We ran r2SCAN on HSE06 geometries on carbon substituting for oxygen in low quartz (SiO2) (+1 charge state, S = 1/2, symmetry close to C1) (remark: this charge is never the stable one) and found that its net spin on all the C atoms is 0.72 electrons, its net spin on all the O atoms is 0.23 electrons and its net spin on all the Si atoms is 0.05 electrons.
When interstitial N next to interstitial O in 4H-SiC in P63mc (4H polytype, charge +2, spin 1/2, about Cs symmetry) is calculated with DD-PBE0 on HSE06 geometries, the net spin on all the C atoms is 0.45 electrons, the net spin on all the N atoms is 0.32 electrons, the net spin on all the O atoms is 0.01 electrons and the net spin on all the Si atoms is 0.21 electrons.
When a complex of carbon substituting for silicon and carbon substituting for silicon in beta-Si3N4 in P63/m, #176 (charge state +1, total spin 1/2, point group approx. Cs) is calculated with DD-PBE0 on HSE06 geometries, the net spin on all the C atoms is -0.01 electrons, the net spin on all the N atoms is 1.00 electrons and the net spin on all the Si atoms is 0.01 electrons.
When a magnesium substitutional in C in Fd-3m, #227 (q = +1, S = 3/2, approximately T_d symmetry) is calculated with DD-PBE0 on HSE06 geometries, the net spin on all the C atoms is 2.81 electrons and the net spin on all the Mg atoms is 0.19 electrons.
When a complex of interstitial carbon and an antimony substitutional in Si-I (charge state 0, total spin 1/2, point group approx. Cs) is calculated with HSE, the net spin on all the C atoms is 0.01 electrons, the net spin on all the Sb atoms is 0.04 electrons and the net spin on all the Si atoms is 0.95 electrons.
We ran DD-PBE0 on HSE06 geometries on interstitial carbon in monoclinic HfO2 in P21/c, #14 (-1 charge state, S = 1/2, symmetry close to C1) (remark: this charge is never the stable one) and found that its net spin on all the C atoms is 0.59 electrons, its net spin on all the Hf atoms is 0.10 electrons and its net spin on all the O atoms is 0.30 electrons.
We ran DD-PBE0 on HSE06 geometries on carbon substituting for oxygen in monoclinic ZrO2 in P21/c, #14 (charge state +1, total spin 1/2, O site with CN = 3 (avg. O–Zr 2.09 Å), point group ≈ C1) (remark: this charge is never the stable one) and found that its net spin on all the C atoms is 0.62 electrons, its net spin on all the O atoms is 0.26 electrons and its net spin on all the Zr atoms is 0.13 electrons.